amorphous Ga2O3, O atom (bonded to 3 Ga; 3.07 Å from the defect) at an O vacancy (charge +2; the missing O was bonded to 3 Ga; nearest metals Ga at 2.2 Å, Ga at 2.3 Å, Ga at 2.7 Å, Ga at 3.3 Å and Ga at 3.8 Å) by DFT-r2SCAN (remark: such values missed their lab check; a learned potential made the glass) => ¹⁷O quadrupolar coupling constant C_Q 6.17 MHz, asymmetry parameter of the nuclear quadrupole interaction 0.61
a-InGaZnO₄, O atom (bonded to 1 In and 3 Ga; to 3 Ga without the defect; 3.47 Å from the defect) at an O vacancy (charge +2; the missing O was bonded to 1 Ga and 2 Zn; nearest metals Zn at 2.6 Å, Zn at 2.8 Å, Zn at 2.9 Å, Ga at 2.9 Å and Ga at 3.5 Å) by LAK on r²SCAN geometries (remark: such values missed their lab check; a learned potential made the glass) => ¹⁷O quadrupolar coupling constant C_Q 2.11 MHz
amorphous In-Ga-Zn oxide (In:Ga:Zn = 3:1:1), O atom (bonded to 4 In; 3.49 Å from the defect) at an O vacancy holding two H (charge +2; as one H on metal and a hydroxyl; the missing O was bonded to 3 In; nearest metals In at 1.8 Å, In at 2.5 Å, In at 2.7 Å, Zn at 3.3 Å and In at 3.5 Å) by HSE06 on r²SCAN geometries (remark: such values missed their lab check; a learned potential made the glass) => ¹⁷O quadrupolar coupling constant C_Q -2.58 MHz
amorphous In-Zn oxide (In:Zn = 1:5), O atom (bonded to 4 Zn; 3.34 Å from the defect) at interstitial H (charge -1; as H on metal; nearest metals Zn at 1.6 Å, Zn at 1.7 Å, Zn at 2.7 Å, Zn at 2.8 Å and In at 2.8 Å) by DFT-r2SCAN (remark: such values missed their lab check; a learned potential made the glass; usually not the lowest form at this charge) => ¹⁷O quadrupolar coupling constant C_Q 3.12 MHz, asymmetry parameter of the nuclear quadrupole interaction 0.58
a-InGaO (In:Ga = 3:1), O atom (of a hydroxyl; neighbours In at 2.15 Å (which has 6 O), In at 2.19 Å (5 O); H at 0.972 Å; 0.97 Å from the defect) at interstitial H (charge -1; as a hydroxyl; nearest metals In at 2.6 Å, In at 2.6 Å, In at 3.2 Å, Ga at 3.2 Å and In at 3.3 Å) by DFT-r2SCAN (remark: such values missed their lab check; a learned potential made the glass; it may ionize in a larger cell; metals trap two of the electrons, and in HSE06 such forms are almost never as stable as charge +1) => ¹⁷O quadrupolar coupling constant C_Q -6.83 MHz, asymmetry parameter of the nuclear quadrupole interaction 0.47
amorphous In-Ga-Zn oxide (In:Ga:Zn = 1:4:1), O atom (neighbours Ga at 1.86 Å (which has 5 O), Ga at 1.93 Å (4 O), Ga at 1.99 Å (4 O), Zn at 2.38 Å (5 O); 2.2 Å from the defect) at an O vacancy holding one H (charge +1; as H on metal; the missing O was bonded to 3 Ga; nearest metals Ga at 1.8 Å, Ga at 2.0 Å, Ga at 2.2 Å, Ga at 3.1 Å and Zn at 3.1 Å) by HSE06 on r²SCAN geometries (remark: such values missed their lab check; a learned potential made the glass) => ¹⁷O quadrupolar coupling constant C_Q 5.48 MHz, asymmetry parameter of the nuclear quadrupole interaction 0.25
amorphous oxide with a metal composition of In:Ga:Zn = 1:1:2, O atom (bonded to 1 Ga and 2 Zn; 3.65 Å from the defect) at interstitial H (charge -1; as a hydroxyl; nearest metals Ga at 2.4 Å, In at 2.7 Å, In at 2.8 Å, Zn at 3.0 Å and In at 3.0 Å) by DFT-r2SCAN (remark: such values missed their lab check; a learned potential made the glass; it may ionize in a larger cell; metals trap two of the electrons, and in HSE06 such forms are almost never as stable as charge +1; includes a lasting rearrangement of the glass) => ¹⁷O quadrupolar coupling constant C_Q 3.53 MHz, asymmetry parameter of the nuclear quadrupole interaction 0.62
amorphous In-Ga oxide (In:Ga = 1:1), O atom (bonded to 3 In and 1 Ga at 1.93 to 2.25 Å), defect-free, quenched sample 3 by r²SCAN with semicore states (remark: such values missed their lab check; a learned potential made the glass) => ¹⁷O quadrupolar coupling constant C_Q 2.56 MHz
a-GaZnO (Ga:Zn = 1:5), O atom (bonded to 1 Ga and 3 Zn; 3.85 Å from the defect) at interstitial H (charge -1; as a hydroxyl; nearest metals Zn at 2.5 Å, Zn at 2.5 Å, Zn at 2.6 Å, Zn at 2.6 Å and Zn at 3.1 Å) by DFT-r2SCAN (remark: such values missed their lab check; a learned potential made the glass; metals trap two of the electrons, and in HSE06 such forms are almost never as stable as charge +1; includes a lasting rearrangement of the glass) => ¹⁷O quadrupolar coupling constant C_Q 3.67 MHz, asymmetry parameter of the nuclear quadrupole interaction 0.74
a-InGaO (In:Ga = 2:1), O atom (bonded to 4 In; 3.37 Å from the defect) at an O vacancy holding one H (charge -1; as H on metal; the missing O was bonded to 2 In and 1 Ga; nearest metals In at 1.4 Å, In at 1.9 Å, Ga at 2.2 Å, In at 3.4 Å and In at 3.4 Å) by DFT-r2SCAN (remark: such values missed their lab check; a learned potential made the glass; metals trap two of the electrons, and in HSE06 such forms are almost never as stable as charge +1) => ¹⁷O quadrupolar coupling constant C_Q 2.09 MHz, asymmetry parameter of the nuclear quadrupole interaction 0.66
amorphous In-Ga-Zn oxide (In:Ga:Zn = 1:3:6), O atom (bonded to 1 Ga and 3 Zn at 1.87 to 2.08 Å), defect-free, quenched sample 2 by LAK on r²SCAN geometries (remark: such values missed their lab check; a learned potential made the glass) => ¹⁷O quadrupolar coupling constant C_Q 1.92 MHz
amorphous oxide with a metal composition of In:Ga:Zn = 5:1:6, O atom (bonded to 2 In and 2 Zn at 1.99 to 2.15 Å) (the lower in coupling of 2 such), quenched sample no. 2, free of defects by DFT-r2SCAN (remark: such values missed their lab check; a learned potential made the glass) => ¹⁷O quadrupolar coupling constant C_Q -2.46 MHz, asymmetry parameter of the nuclear quadrupole interaction 0.06
amorphous oxide with a metal composition of In:Ga:Zn = 10:1:1, O atom (bonded to 3 In at 2.09 to 2.10 Å), quenched sample no. 2, free of defects by LAK on r²SCAN geometries (remark: such values missed their lab check; a learned potential made the glass) => ¹⁷O quadrupolar coupling constant C_Q 3.75 MHz
amorphous In-Ga-Zn oxide (In:Ga:Zn = 1:1:4), O atom (bonded to 4 Zn; 3.05 Å from the defect) at an O vacancy holding one H (charge +1; as H on metal; the missing O was bonded to 1 Ga and 2 Zn; nearest metals Zn at 1.9 Å, Ga at 1.9 Å, Zn at 2.3 Å, Zn at 3.5 Å and In at 3.6 Å) by HSE06 on r²SCAN geometries (remark: such values missed their lab check; a learned potential made the glass) => ¹⁷O quadrupolar coupling constant C_Q 1.36 MHz
a-InZnO (In:Zn = 1:3), O atom (bonded to 4 Zn; 3.62 Å from the defect) at interstitial H (charge +1; as a hydroxyl; nearest metals Zn at 2.5 Å, Zn at 2.5 Å, Zn at 2.6 Å, Zn at 2.6 Å and Zn at 2.6 Å) by HSE06 on r²SCAN geometries (remark: such values missed their lab check; a learned potential made the glass; includes a lasting rearrangement of the glass; the sign means little, as η is near 1) => ¹⁷O quadrupolar coupling constant C_Q 3.02 MHz
a-InZnO (In:Zn = 1:1), O atom (neighbours Zn at 1.96 Å (which has 4 O), Zn at 1.98 Å (4 O), In at 2.17 Å (5 O), In at 2.35 Å (6 O); 2.43 Å from the defect) at interstitial H (charge -1; as H on metal; nearest metals Zn at 1.6 Å, In at 1.9 Å, Zn at 2.4 Å, Zn at 2.7 Å and In at 2.8 Å) by HSE06 on r²SCAN geometries (remark: such values missed their lab check; a learned potential made the glass; usually not the lowest form at this charge) => ¹⁷O quadrupolar coupling constant C_Q 3.04 MHz, asymmetry parameter of the nuclear quadrupole interaction 0.66